First-principles data

[r2SCAN on HSE06 geometries] ordered Hf₀.₅Zr₀.₅O₂ (space group Pc, No. 7), Sb_Hf center, polar orthorhombic phase, Hf and Zr in alternate (001) planes, charge -2, spin 1/2, about C1 symmetry, nucleus: Zr with 7 O at 2.13 to 2.35 Å, with the most spin (remark: hardly checked against measurements for such a metal; this charge is never the stable one; a lower, rearranged state exists; much of the isotropic part may be the PAW potential's error; the isotropic part is numerically unsure by about 3 MHz; the orbital term is left out, and may be large; the isotropic part lacks core polarization; in a test radical the isotropic part was over 25% off the all-electron value): a_iso(⁹¹Zr) = 38.0 MHz
[r2SCAN on HSE06 geometries] monoclinic ZrO₂, Hᵢ center, charge 0, spin 1/2, about C1 symmetry, nucleus: Zr with 7 O at 2.05 to 2.30 Å, 5.71 Å from the atom with the most spin (remark: hardly checked against measurements for such a metal; this charge is never the stable one; much of the isotropic part may be the PAW potential's error; the isotropic part is numerically unsure by about 3 MHz; the orbital term is left out, and may be large; the isotropic part lacks core polarization; in a test radical the isotropic part was over 25% off the all-electron value): a_iso(⁹¹Zr) = -5.01 MHz